We ran r2SCAN on an O atom (bonded to 1 Ga and 2 Zn; 2.87 Å from the defect) at an O vacancy (charge 0; the missing O was bonded to 1 Ga and 3 Zn; nearest metals Zn at 1.5 Å, Zn at 1.6 Å, Zn at 1.6 Å, Ga at 2.6 Å and Zn at 3.2 Å) in a-Ga-Zn-O (cation ratio Ga:Zn = 1:5) (remark: not checked against measurements; a learned potential made the glass; with the core hole its sign may differ) and found that its initial-state O 1s binding-energy shift (relative to its element's mean in the defect-free film) is -0.34 eV and its initial-state O 1s binding-energy shift (relative to the same atom without the defect) is -0.10 eV. When the band of the bend of OH bonded to Si (mixed with the antisymmetric Si-O stretch of OH bonded to Si; the 3rd highest in wavenumber of 3 such; one mode per cell) at the reacting site after the step (O)2Hf(NEtMe)2* + H2O → (O)2Hf(NEtMe)(OH)* + HNEtMe (earlier: Hf(NEtMe)4 binds at O-H and loses NEtMe as HNEtMe, then the grafted group loses NEtMe as HNEtMe to another O-H) on amorphous SiO2 with 4.1 OH per nm² (1.5 nm² cell) is calculated with PBEsol (remark: not checked against measurements; one small patch, and a learned potential made the glass; the product may have lower forms; rough, from few k-points), the infrared intensity (per cell, summed over both in-plane directions) is 400 km/mol. We ran rev-vdW-DF2 on the band of the umbrella of CH3 bonded to Ru (one mode per cell) at the reacting site after the step Pt(MeCp)Me3 → Pt(MeCp)Me2* + Me* on Ru(0001) covered by a quarter monolayer of hcp-hollow O in a (2×2) structure (1.0 nm² cell) (remark: such values missed their lab check in r2SCAN+rVV10; the product may have lower forms) and found that its harmonic wavenumber is 1119 cm-1. We ran LDA on r2SCAN+rVV10 geometries on an unsupported (-111) nanosheet comprising 6 cationic layers of m-ZrO2 (P21/c) (bare, doped with 1 Be for Zr and 1 O vacancy per 44 Å² cell, dopants in the middle layers) (remark: not checked against measurements) and found that its solution energy (taking up wurtzite BeO and giving off monoclinic ZrO2) is 3.194 eV per Be and its magnitude of the change on doping in the vacuum-level step is 0.29 eV. We ran HSE06 ΔSCF on r2SCAN geometries on a Zn atom (neighbours O at 1.98, 1.99, 2.01 and 2.01 Å; nearest metal Ga at 3.29 Å; 2.78 Å from the defect) at interstitial H (charge +1; as a hydroxyl; nearest metals Ga at 2.5 Å, In at 2.7 Å, Zn at 2.8 Å, Ga at 3.1 Å and In at 3.1 Å) in amorphous In-Ga-Zn oxide (In:Ga:Zn = 3:2:1) (remark: not checked against measurements; a learned potential made the glass; includes a lasting rearrangement of the glass; without the cell's charged background, about 0.2 eV higher per unit of positive charge) and found that its core-level Zn 2p binding-energy shift (relative to its element's mean in the defect-free film) is 0.32 eV. When an O atom (bonded to 3 In at 2.02 to 2.04 Å) in a-In-Zn-O (cation ratio In:Zn = 5:1) (defect-free, quenched sample 7) is calculated with r2SCAN (remark: such values missed their lab check; a learned potential made the glass), the quadrupole coupling C_Q of ¹⁷O is 5.75 MHz and the field-gradient asymmetry η is 0.14. We ran G0W0 from r2SCAN + r2SCAN relaxation energies on Si(i) in rhombohedral LAO (space group R-3c) (remark: r2SCAN misplaces the host's 4f levels; a lower state may be missing; the host's gap may be too narrow; not converged with the cell's size; not checked against measurements) and found that its transition level above valence band (+2/+1) is 4.55 eV and its transition level above valence band (+1/0) is 4.66 eV. When the reaction Ga-O + HBr → Ga-Br + H-O of one molecule with one Ga-O bond in InGaZnO4 in the amorphous state (at one 1.91 Å bond picked for a low product, with the attacked Ga bonded to 5 O, and the leaving O to 3 Ga at angles of 125° and 131° to the bond, in the product) is calculated with r2SCAN+rVV10 (remark: a learned potential made the glass; other bonds change too; the molecule falls apart with no barrier), the distance from the attacked Ga to the leaving O is 3.27 Å, the distance from the attacked Ga to the molecule's Br is 2.75 Å, the distance from the molecule's Br to the transferred H is 3.37 Å and the distance from the leaving O to the transferred H is 0.99 Å. When SiMe3Cl adsorbed on bare Ni(100) (coverage 1.04 per nm², intact) is calculated with vdW-DF2 (remark: the same calculation in r2SCAN+rVV10 missed its lab check; at best metastable, as a reacted form is lower in r2SCAN+rVV10), the adsorption energy (negative if bound) is -0.46 eV. We ran HSE06-D3(BJ)//r2SCAN+rVV10 on the etch step (*N)SiF3 + HF(g) + H2O(g) → *NH + H2O(g) + SiF4(g) (HF breaking the last Si-N back bond, with H2O as the proton's relay; once the site has reacted with 2 HF) on β-Si3N4(0001) with 6.0 F and 6.0 NH per nm² (1.50 nm² cell) (remark: one edge is a state of the slab's back) and found that its computed gap of the thin slab with its surface states (before the step) is 4.99 eV, its highest occupied level of the slab (before the step, relative to vacuum) is -7.04 eV, its lowest unoccupied level of the slab (before the step, relative to vacuum) is -2.06 eV, its computed gap of the thin slab with its surface states (after the step, with any gaseous product gone) is 4.99 eV, its highest occupied level of the slab (after the step, with any gaseous product gone, relative to vacuum) is -6.73 eV and its lowest unoccupied level of the slab (after the step, with any gaseous product gone, relative to vacuum) is -1.74 eV. When the gas-phase oxidative addition RuCl2(CO)2 + SiH2Cl2 → Ru(SiH2Cl)Cl3(CO)2 is calculated with transition-state theory with Eckart tunneling on PBE0-D3(BJ)//ωB97X-D3(BJ) (ωB97X-V for some structures) (remark: the same calculation in ωB97M-V missed its lab check on rates; a lower saddle may exist; needs a change of spin, so may be far slower; may be far slower at low pressure; a path in another spin may be far faster), the log10 of the rate constant in cm³ molecule⁻¹ s⁻¹ (100 °C, triplet path, high-pressure limit) is -35.2, the log10 of the rate constant in cm³ molecule⁻¹ s⁻¹ (200 °C, triplet path, high-pressure limit) is -30.8, the log10 of the rate constant in cm³ molecule⁻¹ s⁻¹ (300 °C, triplet path, high-pressure limit) is -27.8 and the log10 of the rate constant in cm³ molecule⁻¹ s⁻¹ (400 °C, triplet path, high-pressure limit) is -25.8. When the (Si(Y) + Si(Y)) complex in cubic yttria (charge +2, C1 symmetry, local vibrational mode: the highest of 8) is calculated with r2SCAN (remark: its lab check passed, but had no case like this), the isotope shift of the harmonic wavenumber (³⁰Si in place of ²⁸Si at both of the defect's Si) is -9.5 cm-1 and the isotope shift of the harmonic wavenumber (¹⁸O in place of ¹⁶O at an O 1.66 Å from the defect's Si) is -15.0 cm-1. We ran HSE06 on r2SCAN geometries on an O atom (neighbours Ga at 1.86 Å (which has 5 O), Ga at 1.86 Å (3 O); 3.15 Å from the defect) at an O vacancy (charge 0; the missing O was bonded to 3 Ga; nearest metals Ga at 1.5 Å, Ga at 1.7 Å, Ga at 2.5 Å, Ga at 3.3 Å and Ga at 3.5 Å) in amorphous In-Ga-Zn oxide (In:Ga:Zn = 1:4:1) (remark: such values missed their lab check; a learned potential made the glass) and found that its quadrupole coupling C_Q of ¹⁷O is 6.75 MHz and its field-gradient asymmetry η is 0.39. We ran rev-vdW-DF2 on the band of the rock of CH3 bonded to Si (mixed with the rock of CH3 bonded to Mo and Si; the lower in wavenumber of 2 such; one mode per cell) at the reacting site before the step Cl* + SiMe3* → SiMe3Cl (earlier: SiMe3Cl dissociates at its bond to Cl) on Mo(110) (clean) (1.1 nm² cell) (remark: not checked against measurements) and found that its infrared intensity (per cell, field normal to the surface) is 1.2 km/mol. We ran HSE06 ΔSCF on r2SCAN geometries on the (Al(Hf) + Sr(Hf)) complex in HfZrO4 (HZO) (space group Pc) (polar orthorhombic phase, Hf and Zr in alternate (001) planes, charge -3, atom: O with 1 Al at 1.82 Å, 1 Zr at 2.00 Å and 1 Sr at 2.36 Å, 1.8 Å from the defect) (remark: such values missed their lab check) and found that its core-level O 1s binding-energy shift (relative to the same site in the perfect crystal) is -0.90 eV and its core-level O 1s binding-energy shift (relative to the mean over O's sites in the perfect crystal) is -1.14 eV. When intergranular diffusion of B along the Σ5 (210)[001] symmetrical tilt boundary in fcc Ir is calculated with PBEsol (remark: the same calculation in r2SCAN missed its lab check), the segregation energy from its most stable site in bulk Ir (negative if bound) is -1.90 eV. When the reaction Al(CH3)2Cl* → Al(CH3)2* + Cl* on Al-terminated RuAl(100) precovered with 2.5 Me-amd per nm² (1.61 nm² cell, Me-amd: N,N'-dimethylacetamidinate) is calculated with RPBE//rev-vdW-DF2 (remark: the saddle has no imaginary mode on a rigid slab; the layer rearranges into a higher form than its reference, and a lower one may exist; any barrier to entering the layer is left out), the energy of the transition state relative to the gas-phase reactant is 1.01 eV. When an ordered monolayer of the sulfonic acid C4H10O3S (R-SO3H → RSO3* + H*, R = butyl, H* on a surface anion) on bare tetragonal SrTiO3(001), SrO-ended (4.95 molecules per nm², 3 per cell) is calculated with r2SCAN+rVV10 on rev-vdW-DF2 geometries (remark: not checked against measurements), the reaction energy per molecule (from the uncoated surface and the gas, negative if favourable) is -2.96 eV. When S-site-doped 2H-MoS2 (P63/mmc) with an atomic ratio P/(S + P) of 1.56% (5.8×10²⁰ cm⁻³) (bulk layered crystal, periodic array of neutral dopants, at the undoped r2SCAN+rVV10 lattice, no spin-orbit coupling) is calculated with r2SCAN on r2SCAN+rVV10 geometries (remark: the same calculation in HSE06 missed its lab check), the computed change in the band gap on doping (between the host-like band edges) is -0.051 eV. We ran RPBE//rev-vdW-DF2 on Si2H6* → SiH3SiH2* + H* on F-precovered, Si-terminated TaSi2(10-12) (15.7 F/nm²) (1.53 nm² cell) (remark: the surface itself rearranges; the layer rearranges into a lower form than its reference; it may split as it lands; the layer has a lower arrangement that the search missed; counts from the reactant's rearranged layer; the search may have missed a lower arrangement of the layer; may include a further rebuilding of the surface; the reactant is unbound in this method, so this means little) and found that its activation barrier from the adsorbed reactant is 0.95 eV. We ran r2SCAN+rVV10 on the reaction Cl* → Cl(g) (desorption of a radical) at a surface In atom on otherwise bare InSb(110) (a neighbouring Sb bears nothing, 1.80 nm² cell) and found that its length of the In-Cl bond before it breaks is 2.42 Å. We ran DD-r2SCAN on Ir on Al's site in wurtzite AlN (space group P63mc) (net spin 1 μB at charge +1 and 2 μB at charge 0) (remark: such values missed their lab check) and found that its vertical emission energy if radiative (electron capture at charge +1) is 3.19 eV, its vertical photoionization energy (electron release from charge 0) is 4.68 eV, its vertical emission energy if radiative (hole capture at charge 0) is 1.97 eV and its vertical photoionization energy (hole release from charge +1) is 3.46 eV. When Si self-diffusion along the Σ11 (113)[1-10] symmetric tilt grain boundary in diamond-cubic Si (charge 0) is calculated with HSE06 (remark: not checked against measurements; not relaxed in its magnetic state), the migration barrier of the Si vacancy (along [1-10]) is 1.59 eV and the migration barrier of the Si vacancy (along [33-2]) is 1.59 eV. When an O atom (bonded to 3 Ga at 1.85 to 1.96 Å) in a-In–Ga–Zn–O with cation ratio In:Ga:Zn = 2:3:1 (defect-free, quenched sample 3) is calculated with r2SCAN (remark: such values missed their lab check; a learned potential made the glass), the quadrupole coupling C_Q of ¹⁷O is 6.50 MHz and the field-gradient asymmetry η is 0.42.